DFT results

InCrS3 (R-3), temperature: 300 by Boltzmann equation in r2SCAN (remark: without scattering by spins) → mean lattice thermal conductivity in r2SCAN at 300 K 5 W/(m K), lattice thermal conductivity in its worst direction at 300 K by the Boltzmann equation in r2SCAN 4.78 W/(m K), ratio of the best direction's lattice thermal conductivity to the worst's at 300 K by the Boltzmann equation in r2SCAN 1.11